Simulation summary

Within RPBE, ScN (space group Fm-3m) (tensile axis ∥ [100], all other σ_ij = 0) is found to have a true stress σ at a tensile strain of 1% of 2.88 GPa and a true stress σ at a tensile strain of 2.5% of 6.58 GPa.
Within rev-vdW-DF2, CH3O adsorbed on Mo(110) precovered with 1.8 CH2CHCHCH2 per nm² (1.12 nm² cell) (remark: this method missed its lab check on clean surfaces; the layer has a lower arrangement that the search missed) is found to have an energy of formation from CH4(g), H2O(g) and H2(g) of -0.39 eV and an E_ads − E_ads(clean surface), positive if weaker of 0.15 eV.
the loss of one I ligand (Al(Me-amd)I2* → Al(Me-amd)I* + I*) on the Al/Ir-terminated IrAl(110) slab (Me-amd: N,N'-dimethylacetamidinate) was studied in harmonic transition-state theory on r2SCAN+rVV10//rev-vdW-DF2 (remark: the same calculation in rev-vdW-DF2 missed its lab check on barriers; an adsorbate has partly split; the barrier may be too low, as DFT didn't follow the whole path), where its log10 of the forward rate coefficient in s⁻¹ at 200 °C equals 11.9, its log10 of the forward rate coefficient in s⁻¹ at 300 °C equals 12.1 and its log10 of the forward rate coefficient in s⁻¹ at 400 °C equals 12.2.
Within transition-state theory with Eckart tunneling on r2SCAN-D4//ωB97X-D3(BJ), the gas-phase silylation Ti(CH3)2Cp2 + SiH4 → Ti(SiH3)(CH3)2Cp + CpH (remark: not checked against measurements; part of the path wasn't followed, so the barrier may be higher) is found to have a decadic logarithm of the reaction rate constant in cm³ per molecule per second at 100 °C in the high-pressure limit of -43.8, a decadic logarithm of the reaction rate constant in cm³ per molecule per second at 200 °C in the high-pressure limit of -37.7, a decadic logarithm of the reaction rate constant in cm³ per molecule per second at 300 °C in the high-pressure limit of -33.7 and a decadic logarithm of the reaction rate constant in cm³ per molecule per second at 400 °C in the high-pressure limit of -30.8.
An O atom (bonded to 3 Al at 1.77 to 1.88 Å; 2.4 Å from the defect's centre; 2.7 Å into the amorphous Al2O3 from the interface) at an O vacancy (charge +2; 3.3 Å into the amorphous Al2O3 from the interface) in a stack of bilayer of a-Al2O3 on top of a-In3GaZn2O8 was studied in PBEsol ΔSCF on HSE06 geometries (remark: atoms' shifts narrowly missed their lab check; one small model of the interface; includes a wider rearrangement of the stack), where its O 1s CLS vs. mean BE inside defect-free a-Al2O3 equals 1.08 eV, its initial-state term of the O 1s XPS chemical shift, measured from the mean peak position within the amorphous Al2O3 layer of the model without the defect equals 1.17 eV and its final-state contribution to the O 1s core-level shift relative to the mean line inside defect-free amorphous Al2O3 equals -0.09 eV.
Within transition-state theory on RPBE with PBEsol's prefactor, a single Bi adatom at a triangular-microfacet step edge (B step) on the (0001) face of Ru (remark: the same calculation in r2SCAN+rVV10 missed its lab check on barriers) is found to have a Γ_hop per path for step descent at 25 °C of 98 s⁻¹, a Γ_hop per path for step descent at 100 °C of 10000 s⁻¹, a Γ_hop per path for step descent at 250 °C of 2e+06 s⁻¹ and a Γ_hop per path for step descent at 400 °C of 3.7e+07 s⁻¹.
The etch step (*O)SnF3 + H2O(g) → *OH + SnF3(OH)(g) (H2O breaking the last Sn-O back bond; once the site has reacted with 2 HF; Sn in place of the reacting Si atom; the site also has a dative bond to *OH) on α-cristobalite SiO2(101) slab terminated by 4.9 single Si–OH groups per nm² of surface (cell area 1.63 nm²) was studied in rev-vdW-DF2//r2SCAN+rVV10 (remark: r2SCAN+rVV10 missed its lab check on barriers; a better way to the gas may need less; a higher saddle may lie on the way; other bonds change too; the saddle may be that of another motion), where its overall activation energy (maximum energy rise from any state to any later state, desorption included) equals 2.11 eV.
Within ωB97M-V//r2SCAN+rVV10, the reaction In* + 3 F* + THF(g) → In vacancy + InF3(THF)(g) at a top In atom (originally bonded to 6 F) on InF3(01-12) facet (1.17 nm² supercell) (remark: not checked against measurements) is found to have an overall reaction energy per removed atom of 3.51 eV.
Hf on Al's site next to Sc on Al's site in wurtzite AlN (space group P63mc) (in its lowest form at each charge) was studied in HSE (remark: not checked against measurements), where its Ω_rel for q = -1 with E_F at the valence-band maximum equals 17.0 Å^3, its relaxation volume (charge state -1, electron reservoir at the CBM) equals 10.0 Å^3, its gradient of formation energy against tensile biaxial strain, (001) plane, charge -1, p-type limit (E_F at VBM) equals -587 meV/%, its minimum ∂E_form/∂ε over orientations, uniaxial tension along [100] with lateral relaxation, charge state -1, Fermi level at E_v equals -211 meV/% and its max. dE_f/dε over orientations (uniaxial stress ∥ [100], tensile ε > 0, q = -1, E_F = E_VBM) equals -207 meV/%.
the reaction Hf(NH3)CpCl3* → Hf(NH2)CpCl3* + H* on Hf/N-terminated HfN(100) was studied in harmonic transition-state theory on RPBE//rev-vdW-DF2 (remark: an adsorbate's ring lies on the surface, and has nearly left its metal; the barrier may be far too high, as the path may not begin at the reactant's lowest pose), where its log10 of the forward rate coefficient in s⁻¹ at 200 °C equals -4.5, its log10 of the forward rate coefficient in s⁻¹ at 300 °C equals -1.6 and its log10 of the forward rate coefficient in s⁻¹ at 400 °C equals 0.4.
non-polar orthorhombic (Pbcn) HfO2 with La on 6.25% of the cation sites and compensating vacancies on 1.56% of the O sites (clamped to the polar phase's (111) plane at +3% biaxial strain, in its own lowest orientation, one quasi-random Hf30La2O63 cell) was studied in GGA-PBEsol (remark: not checked against measurements), where its energy relative to the polar orthorhombic Pca2_1 film equals 33.8 meV per formula unit.
Within optB88-vdW//rev-vdW-DF2, the Rh(acac)3* → Rh(CH3C(O)CHC(CH2)O)(acac)2* + H* step on rhodium (211) bearing 5.6 adsorbed NH per nm² (1.78 nm² cell, acac: acetylacetonate) (remark: the same calculation in rev-vdW-DF2 missed its lab check on clean surfaces' barriers) is found to have a forward activation barrier from the adsorbed reactant of 0.74 eV.
Within r2SCAN on HSE06 geometries, Mg on B's site next to interstitial H in h-BN (space group P63/mmc) (at the measured lattice, charge +1, spin 1/2, about C1 symmetry, nucleus: B with 3 N at 1.44 Å, 1.44 Å from the atom with the most spin) is found to have a C_Q(¹¹B) of 3.77 MHz and a net unpaired spin inside the atomic Voronoi polyhedron of -0.005 electrons.
Within r2SCAN on HSE06 geometries, a complex of an Y-for-Al substitution and a Mg-for-Al substitution (YAl–MgAl) in alpha-Al2O3 (space group R-3c) (charge 0, spin 1/2, about C1 symmetry, nucleus: O with 2 Al at 1.85 to 1.92 Å, 1 Mg at 2.00 Å and 1 Y at 2.11 Å, 2.22 Å from the atom with the most spin) is found to have a C_Q(¹⁷O) of -4.52 MHz and a net unpaired spin inside the atomic Voronoi polyhedron of 0.287 electrons.
The band of the O-H stretch of OH bonded to two Hf (2 modes per cell) at the reacting site before the step O-H* + RuCp2 → O-Ru(C5H5)* + CpH on hydroxylated (-111) surface of monoclinic HfO2 with 2.3 terminal OH/nm² and 2.3 bridging OH/nm² (1.3 nm² surface cell) was studied in rev-vdW-DF2 (remark: such values missed their lab check in r2SCAN+rVV10), where its harmonic vibrational frequency (intensity-weighted average) equals 3634 cm-1.
Sn 3-atom cluster supported on TiN(111) with a complete O layer occupying the next layer of N sites (adsorption only, no surface reaction) was studied in RPBE (remark: the same calculation in r2SCAN+rVV10 missed its lab check; an idealized termination), where its flat-lying to heaped or upright conversion energy equals 0.64 eV.